Computed values

[hybrid DFT (HSE06)] AlN, complex formed by silicon at the aluminum position and the nitrogen vacancy, net spin 1 μB at charge +1 and 0 μB at charge 0: (+1/0) donor level above the valence band = 3.69 eV, donor ionization energy (+1/0) = 1.90 eV
[HISS] 4H-SiC [P63mc], Be on Si's site next to Cl on C's site, on the hexagonal site of C and the quasi-cubic site of Si, net spin 1 μB at charge 0 and 0 μB at charge -1 (remark: depends on the cell's size; this method missed its lab check): acceptor ionization energy (0/-1) = 3.26 eV, (0/-1) acceptor level below the conduction band = 0.43 eV
[hybrid DFT (HSE06)] F-for-Se substitution in suspended single-layer SnSe with puckered (phosphorene-like) structure (remark: one charge is never the lowest in HSE06 (negative U); such values missed their lab check): (+1/0) donor level above the valence band = 1.24 eV, donor ionization energy (+1/0) = 0.36 eV, ε(+1/0) − E_vac = -3.54 eV, acceptor ionization energy (0/-1) = 0.98 eV, (0/-1) acceptor level below the conduction band = 0.62 eV, ε(0/-1) − E_vac = -3.79 eV
[DD-RSH-CAM] paraguanajuatite (Bi2Se3), interstitial silicon (remark: a lower state may be missing; spin-orbit coupling matters here, and is left out; this method missed its lab check): (+4/+2) transition level above the valence band = 0.57 eV, (+4/+2) transition level below the conduction band = 0.18 eV
[DD-RSH-CAM] wurtzite BeO [P63mc], Bi on Be's site (remark: spin-orbit coupling matters here, and is left out; the host's gap may be too wide): (+3/+2) triple donor level above the valence band = 2.67 eV, (+3/+2) triple donor level below the conduction band = 8.99 eV, (+2/+1) double donor level above the valence band = 3.39 eV, (+2/+1) double donor level below the conduction band = 8.27 eV, (+1/0) donor level above the valence band = 7.60 eV, donor ionization energy (+1/0) = 4.07 eV
[hybrid DFT (HSE06)] GaN, complex formed by manganese at the gallium position and tin at the gallium position, net spin 3 μB at charge +2 and 4 μB at charge +1 (remark: the pair isn't bound at some charges): (+2/+1) double donor level above the valence band = 0.44 eV, (+2/+1) double donor level below the conduction band = 2.77 eV
[DD-RSH-CAM + a hydrogenic model with r²SCAN's band mass] clausthalite (PbSe), carbon at the selenium position (remark: spin-orbit coupling matters here, and is left out; this method missed its lab check): acceptor ionization energy (0/-1) = 0.00 eV, (0/-1) acceptor level below the conduction band = 0.54 eV, (-1/-2) double acceptor level above the valence band = 0.00 eV, (-1/-2) double acceptor level below the conduction band = 0.54 eV
[DFT (r2SCAN)] extra manganese atom in fluorosilicate glass (SiOF) with F content of 7%, mean over cells' lowest sites (remark: not checked against measurements; the glass is a bond-switching model): (+2/+1) double donor level above the valence band = 3.10 eV, (+1/0) donor level above the valence band = 3.41 eV
[r²SCAN with HSE06 band edges] zircon-type HfSiO4, sodium at the silicon position (remark: the host's gap may be too narrow; the carriers probably lie mostly on the host's atoms): (+3/+2) triple donor level above the valence band = 0.88 eV, (+3/+2) triple donor level below the conduction band = 6.37 eV, (+2/+1) double donor level above the valence band = 1.24 eV, (+2/+1) double donor level below the conduction band = 6.00 eV, (+1/0) donor level above the valence band = 1.73 eV, donor ionization energy (+1/0) = 5.51 eV
[DD-r²SCAN] ZrHfO4 [Pc], complex formed by lanthanum at the zirconium position and the oxygen vacancy, on the O site with 1 Hf + 2 Zr neighbours at a mean 2.11 Å, net spin 0 μB at charge +1 and 1 μB at charge 0: (+1/0) donor level above the valence band = 4.28 eV, donor ionization energy (+1/0) = 2.06 eV
[hybrid DFT (HSE06)] cubic BAs [F-43m], Be on B's site next to interstitial H, in its lowest form at each charge (remark: the pair may not be bound; not checked against measurements): (0/-2) transition level above the valence band = 1.51 eV, ∂(ε(0/-2) − E_VBM)/∂P = 8 meV/GPa, pressure derivative of the (0/-2) level depth below the conduction-band minimum = -14 meV/GPa
[hybrid DFT (HSE06)] monoclinic ZrO2, complex formed by germanium at the zirconium position and silicon at the zirconium position, in its lowest form at each charge (remark: its two charges lie on unlike sites or axes; not checked against measurements): (0/-2) transition level above the valence band = 3.76 eV, ∂(ε(0/-2) − E_VBM)/∂P = 51 meV/GPa, pressure derivative of the (0/-2) level depth below the conduction-band minimum = -54 meV/GPa